Within r²SCAN+rVV10 with HSE06 band edges, Fm-3m NaBr(100) on Fm-3m LaP(100) is found to have a valence band lineup (NaBr measured from LaP) of -3.26 eV and a conduction band lineup (NaBr measured from LaP) of 2.00 eV. tetragonal AgGaS2(110) on cubic CaF2(110) was studied in r²SCAN+rVV10 with HSE06 band edges, where its valence band lineup (AgGaS2 measured from CaF2) equals 4.75 eV and its conduction band lineup (AgGaS2 measured from CaF2) equals -2.47 eV. cubic BP(111)B on orthorhombic InGaN2(010) [wurtzite (10-10)] was studied in r²SCAN+rVV10 with HSE06 band edges, where its valence band lineup (BP measured from InGaN2) equals 0.695 eV and its conduction band lineup (BP measured from InGaN2) equals 1.05 eV. Within r²SCAN+rVV10 with HSE06 band edges, tetragonal Ba2ZrS4(001) on cubic Rb2TeCl6(100) is found to have a valence band lineup (Ba2ZrS4 measured from Rb2TeCl6) of 1.16 eV and a conduction band lineup (Ba2ZrS4 measured from Rb2TeCl6) of -0.552 eV.